{"formula": "Sr4Ni3P", "sg": "Pmm2", "xc": "r2SCAN", "bulk elastic modulus [GPa]": 35}
{"formula": "Hg2InAlCl4", "sg": "Cm", "xc": "LDA", "calculated electronic band gap [eV]": 0.90}
{"formula": "C₂H₈FN₄O₄P", "sg": "Cc", "case": "-1.5% uniaxial strain along [001]", "xc": "rVV10", "remark": "doubtful: the cell isn't fully relaxed", "strain energy [meV atom⁻¹]": 0.132, "longitudinal stress in uniaxial tension (+) or compression (−) [GPa]": -0.317}
{"formula": "FeNi₇B₄", "sg": "Cmm2", "xc": "r2SCAN+rVV10", "N(E) within ~0.4 eV of EF [states/eV per atom]": 0.632, "spin polarization near EF [%]": -18.79, "maximum spin magnetic moment on a single atom [μ_B]": 2.522}
{"formula": "Zr₂GaB", "sg": "R3̄m", "case": "+1% biaxial strain in the (11-20) plane, other dimensions held", "xc": "HSE06", "calculated electronic band gap [eV]": 0.00}
{"formula": "Ti₃Fe₄Ga", "sg": "P4/mmm", "case": "+1.5% biaxial strain in the (001) plane", "xc": "r2SCAN", "spectral reflectance at 589 nm [%]": 56.33, "n(589 nm)": 5.146, "589 nm extinction coefficient": 3.060, "n(193 nm)": 1.035, "193 nm extinction coefficient": 2.316}
{"formula": "Rb₃NbO₄", "sg": "I4̄2m", "case": "+1.5% biaxial strain in the (100) plane", "xc": "PBEsol", "average volume per atom [Å^3/atom]": 24.1}
{"formula": "NaCl-type BaS", "case": "+1.6% biaxial strain in the (111) plane", "xc": "mBEEF", "strain energy [meV atom⁻¹]": 3.543, "average in-plane stress (tensile positive) [GPa]": 1.149}